First-principles data

With r²SCAN with HSE06 band edges, we obtain for Bi_Se in ZnSe (at the chemical-potential limit giving the lowest formation energy, Δμ(Bi) = 0 eV, Δμ(Se) = -1.7 eV (elemental references)) (remark: an unsure finite-size correction; not checked against measurements) a defect formation energy of the +3 charge state for EF at the valence band edge of 1.06 eV.
With PBEsol, we obtain for Ag substituting for Ir at the Σ5 (310)[001] symmetric tilt grain boundary in CsCl-type IrAl (one solute atom per 0.85 nm²) (remark: not checked against measurements) a ΔW_sep per solute atom (Rice-Wang), as-cleaved solute site, negative for embrittlement of -0.84 eV.
Calculations on polar orthorhombic (Pca21) ZrO2 with La on 6.25% of the cation sites and compensating vacancies on 1.56% of the O sites (clamped to the polar phase's (001) plane at +2% biaxial strain, in its own lowest orientation, one quasi-random Zr30La2O63 cell) with PBEsol (remark: not checked against measurements) yield a pseudocubic short-axis length of 5.019 Å, a median of the three pseudocubic lattice parameters of 5.178 Å and a longest pseudocubic axis of 5.390 Å.
Calculations on the aqueous cleavage of the Si-O bond of Si(CH3)2(OH)-OH (a cluster model of a low-k organosilicate) by OH⁻ (associative pathway, 3 additional explicit waters, etchant concentration 1 mol/L) with r²SCAN-D4/SMD//B3LYP-D4 (remark: this method missed its lab check) yield a ΔGRC relative to isolated reactants (T = 25 °C) of -3.9 kJ/mol, a ΔG of TS1 for Si-O bond formation at 25 °C with respect to the separate reactants of 59.7 kJ/mol, a ΔGIM relative to the sum of the isolated reactants (adduct intermediate, T = 25 °C) of 56.4 kJ/mol, a Gibbs energy of the Si–O cleavage transition state (TS2) at 25 °C measured from the reactants at infinite separation of 61.2 kJ/mol and a Gibbs free energy of the product complex relative to the separated reactants at 25 °C of -5.2 kJ/mol.
With r²SCAN, we obtain for the (B_Al + Ca_Al) complex in AlN (charge 0, Cs symmetry, local vibrational mode: the 2nd highest of 2) (remark: may lie within the host's longitudinal optical band) a change in harmonic wavenumber when the defect's boron-11 atom is replaced by boron-10 of 23.6 cm-1.
With r²SCAN, we obtain for B interstitial in a-W₅₀Si₂₀N₃₀ (relaxed from the largest voids, site-averaged) (remark: a learned potential made the glass) a B Bader charge at the local minimum of -0.40 e, a Bader atomic volume of B in the relaxed resting position of 8.9 Å³, a magnetic moment of B at its equilibrium site of 0 Bohr magnetons and a d_min(B–X) at rest, X = any neighbouring atom of 1.88 Å.
With r²SCAN, we obtain for cleavage through a sheet of Al on Cu sites in the (111) plane of Cu in Fm-3m (6.03 Al per nm² or 1 per 3 primitive cells of the plane, neutral cell, cut between atomic planes 2.06 Å apart, with Al in the crystal before cleaving) (remark: estimated from the stress that remains) a sheet-normal dilatation of 0.05 Å.
With DD-r²SCAN, we obtain for C on Si's site next to C on Si's site in β-Si3N4 in P63/m (in its lowest form at each charge) (remark: the pair may not be bound; not checked against measurements) a (0/+) defect level above the top of the valence band of 1.99 eV, a d(ET − EV)/dp, +1/0 level of 33 meV/GPa and a linear pressure coefficient of E_CBM − ε(+1/0) of -19 meV/GPa.
With HSE06 (relaxed in HSE06) + transition-state theory with r²SCAN prefactors, we obtain for amorphous indium gallium zinc oxide (In:Ga:Zn = 4:2:3 in atomic ratio) with interstitial oxygen (site-averaged) (remark: a learned potential made the glass; not checked against measurements; it may sooner change its charge at some sites; a lower hop is often missed) a log₁₀(k/s⁻¹) for the lowest-barrier hop of the excess oxide ion, q = -2, 100 °C of 4.4, a log₁₀(k/s⁻¹) for the lowest-barrier hop of the excess oxide ion, q = -2, 250 °C of 6.9 and a log₁₀(k/s⁻¹) for the lowest-barrier hop of the excess oxide ion, q = -2, 400 °C of 8.2.
Calculations on the etch step (*NH)2(*O)Si(OH) + HCl(g) → (*NH)2SiCl(OH) + *OH (HCl breaking the Si-O back bond) on amorphous Si₂N₂O with 1.7 × 10¹⁴ NH₂/cm², 3.4 × 10¹⁴ OH/cm² and 3.4 × 10¹⁴ NH/cm² (at the Si atom initially bonded to two O (1.62, 1.66 Å) and two N (1.70, 1.73 Å), 1.66 Å bond cleaved, 1.18 nm² surface cell) with r²SCAN+rVV10 (remark: its edge-sharing tetrahedra may be unusually reactive; one patch of a glass that a learned potential made; one site of one small amorphous model; the surface is metastable, as it has a lower form) yield a change in the slab's outward dipole per simulation cell from the unreacted surface to the products before desorption of 0.04 e Å.
With r²SCAN+rVV10, we obtain for the band of the Si-O stretch of OH bonded to Si (mixed with the motion of the slab's own bonds; 3 modes per cell) at the reacting site after the step O-H* + HfBr4 → O-HfBr3* + HBr on α-cristobalite SiO2(101) with 4.9 single silanols per nm² (1.6 nm² cell) (remark: such values missed their lab check in r2SCAN+rVV10; the product may have lower forms) an intensity-weighted average harmonic wavenumber of 971 cm-1 and a harmonic wavenumber ν̃ of the deuterated analogue (D instead of H) of 948 cm-1.
With rev-vdW-DF2//r²SCAN+rVV10, we obtain for the reaction NH3 → NH2* + H* (dissociative adsorption) on clean monoclinic HfO₂(1̄11) (1.31 nm² supercell) (remark: r2SCAN+rVV10 missed its lab check on barriers) a transition-state energy above the adsorbed reactants of 0.65 eV, a TS energy relative to isolated reactants of -0.67 eV and an Ea (reverse) of -0.01 eV.
Calculations on an unsupported 8-cation-layer (101) slab cleaved from ferroelectric o-ZrO₂ (Pca21) (polar axis: c, surface substitution: O by NH, 1 per face, cell area: 37 Å²) with HSE06 on r²SCAN+rVV10 geometries (remark: not checked against measurements; it may have no barrier to the lower form; sensitive to the arrangement of H; only metastable; the k-mesh can miss a band edge) yield an ionization potential E_vac − E_VBM at the positively polarized surface of 5.13 eV, an electron affinity of the negative polar surface of 3.14 eV and a computed energy gap (counting any surface states) of 3.70 eV.
With ωB97X-D3(BJ), we obtain for the pre-reaction complex of the gas-phase ligand exchange HfH₂(CH₃O)₂ + AlH₃ → HfH₃(CH₃O) + AlH₂(CH₃O) (in the singlet electronic state) a Hf-O bond length (bond that breaks during the reaction) of 1.90 Å, a Mayer bond order of the Hf–O bond broken in the reaction of 1.10, an Al-H bond length (bond that breaks during the reaction) of 1.69 Å, a Mayer bond order of the Al–H bond broken in the reaction of 0.55, a separation of the hafnium and hydrogen atoms between which the reaction forms a bond of 2.05 Å and a hafnium-hydrogen bond order from Mayer analysis for the bond that the reaction forms of 0.40.
Calculations on an O atom (bonded to 3 In; 3.54 Å from the defect) at interstitial H (charge +1; as a hydroxyl; nearest metals In at 2.6 Å, In at 2.6 Å, In at 2.9 Å, In at 3.4 Å and In at 3.5 Å) in amorphous indium-zinc oxide (2:1 In:Zn) with HSE06 on r²SCAN geometries (remark: such values missed their lab check; a learned potential made the glass) yield an electric quadrupole coupling constant C_Q of the O-17 nucleus of -3.04 MHz.
Calculations on gaseous In(CF3) (name: (trifluoromethyl)indium) with G0W0@ωB97X-D3(BJ)//ωB97X-D3(BJ) (remark: not checked against measurements) yield a binding energy of occupied level 2, counted from the highest, with levels of like energy grouped of 12.6 eV, a binding energy of occupied level 3, counted from the highest, with levels of like energy grouped of 14.2 eV, a binding energy of occupied level 4, counted from the highest, with levels of like energy grouped of 14.7 eV, a binding energy of occupied level 5, counted from the highest, with levels of like energy grouped of 15.8 eV, a binding energy of occupied level 6, counted from the highest, with levels of like energy grouped of 18.0 eV and a binding energy of occupied level 7, counted from the highest, with levels of like energy grouped of 18.8 eV.